1. first intermediate in the aqueous cleavage of the Si-C bond of SiF3-CH3 (a cluster model of a low-k organosilicate) by water (helped by ethylenediamine), 3 further explicit waters, etchant at 1 mol/L, associative path; at this point: adduct: B3LYP-D4/C-PCM Si-C distance (bond to the leaving group) 1.869 Å, Si-O distance (new bond) 1.674 Å, angle between the new bond and the bond to the leaving group 122 degrees
2. gas-phase dissociation AlMe2F → AlMeF + CH3: B2GP-PLYP-D3(BJ)//ωB97X-D3(BJ) (remark: not checked against measurements) bond dissociation energy at 0 K 3.48 eV
3. neutral O atom interacting with a neutral Ne atom in vacuum, lowest electronic state found, relative to the separate atoms: scalar-relativistic CCSD(T) (remark: not checked against measurements) interaction energy (0.7 Å apart) 65.90 eV, interaction energy (0.8 Å apart) 37.90 eV, interaction energy (0.9 Å apart) 22.71 eV, interaction energy (1 Å apart) 14.27 eV, interaction energy (1.1 Å apart) 9.449 eV, interaction energy (1.2 Å apart) 6.607 eV
4. PH3 on the (111) surface of copper: r²SCAN+rVV10//rev-vdW-DF2 (remark: the same calculation in rev-vdW-DF2 missed its lab check on binding energies) harmonic free energy of adsorption at 10 Pa (200 °C) 0.10 eV, harmonic free energy of adsorption at 10 Pa (300 °C) 0.31 eV, harmonic free energy of adsorption at 10 Pa (400 °C) 0.51 eV
5. gaseous TiCl4(PH3), name: tetrachloro(phosphine)titanium: binary-encounter-Bethe (BEB) theory on Hartree-Fock orbitals with an ωB97M-V threshold (remark: not checked against measurements; Hartree-Fock's electronic state may differ from DFT's) total electron-impact ionization cross section at 100 eV 18.6 Å², total electron-impact ionization cross section at 200 eV 14.4 Å², total electron-impact ionization cross section at 500 eV 8.33 Å², total electron-impact ionization cross section at 1000 eV 5.01 Å²
6. hcp Ru (P63/mmc), Sb on Ru's site: RPBE (remark: the same calculation in PBEsol missed its lab check) lowest principal value of the elastic dipole (positive if it expands the crystal) 10.1 eV, middle principal value of the elastic dipole (positive if it expands the crystal) 10.1 eV, highest principal value of the elastic dipole (positive if it expands the crystal) 14.7 eV
7. the gas-phase reaction CH3C(O)OH + cyclo[OSiH2OSiH2OSiH2] → CH3C(O)OSiH2OSiH2OSiH2OH, second reactant: a molecular model of a siloxane ring of three Si; surface modeled: silica: PBE0-D3(BJ)//ωB97X-D3(BJ) (remark: not checked against measurements) activation enthalpy at 298 K (from separated reactants, singlet path) 44.4 kJ/mol
8. scandium-doped AlN, hexagonal BN-like polymorph with planarity enforced, 33.3% cation-site doping, clamped to the wurtzite phase's (0001) plane at 0% biaxial strain, one quasi-random Al32Sc16N48 cell: DFT (LDA) (remark: not checked against measurements) lattice constant a 3.246 Å, lattice constant c 4.406 Å
9. the transition state of the gas-phase reaction SiCl3(CH2CH2CH3) + Si(OH)2(OSiH3)2 → Si(OH)(OSiH3)2(OSiCl2(CH2CH2CH3)) + HCl, singlet path; second reactant: a molecular model of a geminal silanol; surface modeled: silica: ωB97X-D3(BJ) magnitude of the imaginary frequency 197 cm-1, total Hirshfeld charge on the first reactant's atoms -0.12 e
10. one Y atom on free-standing monolayer 1H-TaS2 with two S vacancies, one in each face and as close as they can be, at the transition state for passing through: rev-vdW-DF2 deformation energy of the sheet 2.85 eV
11. amorphous Ga-Zn mixed oxide with a molar Ga-to-Zn ratio of 1:5, Zn atom (bonded to 4 O; 2.66 Å from the defect) at interstitial H (charge -1; as a hydroxyl; nearest metals Zn at 2.2 Å, Ga at 2.3 Å, Zn at 2.5 Å, Zn at 2.6 Å and Zn at 2.7 Å): LAK on r²SCAN geometries (remark: such values missed their lab check; a learned potential made the glass; metals trap two of the electrons, and in HSE06 such forms are almost never as stable as charge +1; includes a lasting rearrangement of the glass) quadrupole coupling C_Q of ⁶⁷Zn -23.2 MHz
12. F-loss channel forming ZrCl3⁻ in DEA to gaseous ZrFCl3: B2GP-PLYP-D3(BJ)//ωB97X-D3(BJ) (remark: not checked against measurements; a ground state's spin is unsure; spin-contaminated) thermochemical threshold energy at 0 K 5.20 eV
13. hexagonal La2O3 (P-3m1), Vac_O–Vac_O center, charge -3, spin 3/2, on the O site with 4 La at a mean 2.39 Å and the O site with 4 La at a mean 2.39 Å, about C2h symmetry, nucleus: La with 5 O at 2.40 to 2.90 Å, with the most spin, mean of 2 alike: PBEsol on HSE06 geometries (remark: the ground state is unsure) net spin on the atom (in its Voronoi cell) 0.486 electrons
14. bare MgO(100), C atom (in C5H7O2; bonded to 3 H and C; one of 2 alike) of reacted acetylacetone (enol) (split into C5H7O2 (on Mg) and H (on O)), coverage 0.71 per nm²: r²SCAN ΔSCF on r²SCAN+rVV10 geometries (remark: other products may be lower) core-level C 1s binding energy (from the vacuum level of the adsorbate-free surface, calibrated to one measured line) 289.53 eV
15. hexagonal wurtzite GaN with a cation-site Zn fraction of 4.17% and an anion-site O fraction of 4.17%, stress-free, one quasi-random Ga46Zn2N46O2 cell: DFT (r2SCAN) (remark: the same calculation in r2SCAN+rVV10 missed its lab check) optical permittivity perpendicular to c 5.34, optical permittivity along c 5.51
16. an O vacancy holding two H in amorphous In-Zn oxide (In:Zn = 1:1), mean over sites: DFT (r2SCAN) (remark: a learned potential made the glass; not checked against measurements) lowest single-hop barrier (charge 0, H moves among the metals) 0.65 eV
17. the reaction Al(CH3)2Cl* + TaBr5* → Al(CH3)2BrCl* + TaBr4* on Al-terminated Al3Ta(110): harmonic transition-state theory on RPBE//rev-vdW-DF2 (remark: further bonds break past the saddle) log10 of the forward rate constant in s⁻¹ (200 °C, per site at unit coverages) 0.8, log10 of the forward rate constant in s⁻¹ (300 °C, per site at unit coverages) 2.8, log10 of the forward rate constant in s⁻¹ (400 °C, per site at unit coverages) 4.2, log10 of the backward rate constant in s⁻¹ (300 °C, per site at unit coverages) -7.6
18. 4H-SiC (P63mc), P on Si's site next to interstitial N, 4H polytype, charge 0, Cs symmetry, local vibrational mode: the highest of 3, an asymmetric C-N-P stretch: DFT (r2SCAN) harmonic wavenumber 1378 cm-1, harmonic wavenumber (¹⁵N in place of ¹⁴N at the defect's N) 1347 cm-1, harmonic wavenumber (¹³C in place of ¹²C at a C 1.42 Å from the defect's N) 1367 cm-1
19. InGaZnO4 in the amorphous state, O atom (bonded to 1 In, 1 Ga and 1 Zn; 2.63 Å from the defect) at interstitial H (charge -1; as H on metal; nearest metals Ga at 1.6 Å, Zn at 1.8 Å, Zn at 2.9 Å, Ga at 3.1 Å and Zn at 3.5 Å): LAK on r²SCAN geometries (remark: such values missed their lab check; a learned potential made the glass; usually not the lowest form at this charge; includes a lasting rearrangement of the glass) quadrupole coupling C_Q of ¹⁷O 4.08 MHz
20. amorphous TiO2 with 4.1 OH/nm², reaction O-H* + TiCl4 → O-TiCl3* + HCl at a full inhibitor layer of bis(dimethylamino)dimethylsilane (bound by SiMe2(NMe2)2 + H* → SiC4H12N* + C2H7N; 2.0 per nm²), less one molecule per cell,, 1.46 nm² cell: rev-vdW-DF2//r²SCAN+rVV10 (remark: not checked against measurements; one patch of a glass that a learned potential made) transition-state energy (relative to the separated reactants) -0.36 eV, activation barrier (from the adsorbed state) 0.48 eV, shift of the transition-state energy by the inhibitor (inhibited less uninhibited surface, each at its best site) 0.45 eV, reaction energy (from the separated reactants to the adsorbed products) -0.86 eV, reaction energy (from the separated reactants to the separated products) -0.43 eV
21. quartz (O2Si) (P3_221), Mg_Si–Vac_O center, charge -1, spin 1/2, about C1 symmetry, nucleus: Si with 3 O at 1.61 to 1.62 Å, with the most spin: hybrid DFT (HSE06) net spin on the atom (in its Voronoi cell) 0.651 electrons, net s spin on the atom (in its PAW sphere) 0.109 electrons, net p spin on the atom (in its PAW sphere) 0.152 electrons, net d spin on the atom (in its PAW sphere) 0.023 electrons
22. SiO2 on Si(001) (model 2), Si atom (bonded to 1 F at 1.61 Å and 3 Si at 2.31 to 2.42 Å; bonded to the added F; 1.5 Å into the Si from the interface) at an O vacancy with added 2 F (charge 0; 0.4 Å into the amorphous SiO2 from the interface) in a stack: r²SCAN ΔSCF on HSE06 geometries (remark: atoms' shifts narrowly missed their lab check; one small model of the interface; the frozen core made Si's shifts 12% too large in test molecules) core-level Si 2p binding-energy shift (relative to the mean line inside the Si without the defect) 1.13 eV
23. gas-phase ligand exchange WH2Cp2 + AlCl3 → WHCp2Cl + AlHCl2: r²SCAN-D4//ωB97X-D3(BJ) (remark: not checked against measurements) reaction enthalpy at 298 K 82.3 kJ/mol
24. amorphous HfO2 with 6.7 OH per nm², carrying the product of O-H* + MoO2Cl2 → O-MoO2Cl* + HCl, H2 adsorbed, 1.19 nm² cell: transition-state theory on HSE06-D3(BJ)//r²SCAN+rVV10 (remark: not checked against measurements; one patch of a glass that a learned potential made) Arrhenius activation energy of molecular desorption (250 °C) 0.04 eV, log10 of the rate constant of molecular desorption in s⁻¹ (150 °C) 12.2, log10 of the rate constant of molecular desorption in s⁻¹ (250 °C) 12.3, log10 of the rate constant of molecular desorption in s⁻¹ (350 °C) 12.4, log10 of the rate constant of molecular desorption in s⁻¹ (450 °C) 12.4